Within r2SCAN with semicore states, a Zn atom (bonded to 4 O at 1.97 to 2.06 Å) in amorphous InGaZnO4 (a-InGaZnO4) (defect-free, quenched sample 2) (remark: such values missed their lab check; a learned potential made the glass) is found to have a zinc-67 quadrupolar coupling C_Q of -20.2 MHz.